Simulation summary

monoclinic hafnium oxide, C atom occupying an O lattice site paired with a W atom occupying a Hf lattice site, charge -2, spin 1, on the O site with 4 Hf at a mean 2.20 Å, about C1 symmetry, nucleus: W with 1 C at 2.04 Å and 6 O at 2.07 to 2.23 Å, part of the defect and with the most spin by DD-PBE0 on HSE06 geometries (remark: transition-metal guests' couplings missed their lab check; the orbital term is left out, and may be large; the isotropic part lacks core polarization) => axial ¹⁸³W hyperfine coupling b (A∥ = a + 2b) -9.19 MHz
3C-SiC (F-43m), W on Si's site, 3C polytype, charge 0, spin 1, about Td symmetry, nucleus: W with 4 C at 2.03 Å, part of the defect and with the most spin by DFT-HSE06 (remark: transition-metal guests' couplings missed their lab check; the orbital term is left out, and may be large; the isotropic part lacks core polarization; in a test radical the isotropic part was over 25% off the all-electron value) => axial ¹⁸³W hyperfine coupling b (A∥ = a + 2b) 0.00 MHz